Calculated properties

| compound | symmetry | method | states at the Fermi level [per eV per atom] |
|---|---|---|---|
| L12 AuPd$_{3}$ | - | r²SCAN | 1.03 |
| GaMg$_{23}$Y$_{6}$ | Fm$\bar{3}$m | r²SCAN | 0.48 |
| Zn$_{2}$Au$_{4}$Y$_{3}$ | Amm2 | r²SCAN | 0.58 |
| TiPd4Sn | C2/m | r²SCAN | 0.53 |
| TaMn$_{2}$Te$_{3}$ | P2$_{1}$/m | r2SCAN+rVV10 | 0.27 |
| Cu2Au3Zn | Cmmm | r²SCAN | 0.29 |
| Hf$_{2}$Si | I4/mcm | r²SCAN | 0.38 |
| AlLuSi | Cmcm | r²SCAN | 0.26 |
| Ni$_{2}$CoV$_{3}$ | P4/mmm | r²SCAN | 0.95 |
| ZrSc$_{6}$S$_{8}$ | Fm$\bar{3}$m | r²SCAN | 0.48 |
| VRuRhPt | Pmmm | r²SCAN | 0.48 |
| Al$_{4}$RhRu$_{3}$ | P4/mmm | r²SCAN | 0.64 |